First-principles data

HSE06 gives Au₂CoInPd (P3m1) (uniaxially strained by -2% along [0001]) a magnetic moment per atom of 0.0 μB/atom.
PBEsol gives KLiMnO2 (C2/m) (spins alternating (010) planes) a magnetic moment per atom of 0.0 μB/atom.